Calculated properties

[r2SCAN+rVV10] N3≡Ga• dangling bond near the SiO2/Al0.25Ga0.75N polar-face interfaces, 0.6 Å into the Al0.25Ga0.75N from interface 1, the metal face, (0001), of Al0.25Ga0.75N against SiO2, total charge 0, reaction: among the atoms of Ga-H + HCl, a step that breaks Ga-O, Ga-H and Cl-H and forms Al-Cl and H-H (remark: one path at one site in one model; an end point may not be fully relaxed; may include a change elsewhere in the stack; the path dips below its end; not checked against measurements): final-state energy minus the summed energies of the separate neutral passivated site and gas-phase HCl molecule = -0.86 eV